Simulation summary

formula  space group  system  method  remark  work function [eV]
BaGa2Ge2  No. 139  (100) facet, film 17.8 angstroms in thickness  DFT-HSE06  -  3.7
U2Co2Al  No. 127  (100) facet, film 14.0 angstroms in thickness  GAM  doubtful  3.0
BaSrCu2Si2  P-3m1  (11-20) surface, 4.1 Å film  DFT-HSE06  doubtful  2.8
MnSbTe  -  neutral Mn vacancy in a sheet, 36-atom cell  DFT-HSE06  doubtful  4.3
TaIr  P4/mmm  (110) surface, 8.1 Å film  r2SCAN+SOC  -  4.7
La2NiAgZn  No. 11  (001) facet, film 20.7 angstroms in thickness  DFT-HSE06  -  2.9
MgInSnBi  No. 99  (110) facet, film 9.7 angstroms in thickness  DFT-PBEsol  -  4.0
Na6CdGe2  No. 12  (010) facet, film 7.8 angstroms in thickness  HSE12s  -  3.1
Y2ScZr3N6  No. 12  (010) facet, film 9.8 angstroms in thickness  r2SCAN+SOC  -  2.7
Y2InSn2  No. 127  (100) facet, film 7.7 angstroms in thickness  DFT-HSE06  -  3.5
Sr2LaTe3  No. 164  (11-20) facet, film 9.2 angstroms in thickness  vdW-DF  -  2.6
Ti3InAl2  P4/mmm  (110) surface, 8.1 Å film  rev-vdW-DF2  -  4.1
LaIrZn  Pnma  (010) surface, 8.3 Å film  HSE03  -  3.0
SrCu2As2  No. 129  (100) facet, film 10.6 angstroms in thickness  DFT-PBEsol  -  3.9
Fe3Sn  No. 221  (111) facet, film 6.5 angstroms in thickness  TM  -  4.5
LaPTe  No. 62  (010) facet, film 6.0 angstroms in thickness  DFT-r2SCAN  -  4.1
Nb2Se  P4/nmm  sheet, 2 layers  r2SCAN-L  -  3.9
cadmium diiodide  -  neutral I vacancy in a sheet, supercell size: 36 atoms  DFT-PBEsol  doubtful  3.7
Ti2TaMn  P4/mmm  (110) surface, 4.2 Å film  optB88-vdW  -  4.4
SrCa4Au2  No. 11  (001) facet, film 8.1 angstroms in thickness  HSE12s+SOC  -  2.6
uranium diarsenide  No. 129  (100) facet, film 9.8 angstroms in thickness  BEEF-vdW  -  4.1
Zr2TaSe6  No. 12  ultrathin sheet, N = 2 layers  mBEEF  -  5.3
TiNb2Mo4Al  R-3m  (10-10) surface, 6.5 Å film  DFT-r2SCAN  -  4.0
IrB  Pnma  (010) surface, 5.7 Å film  DFT-r2SCAN  -  5.1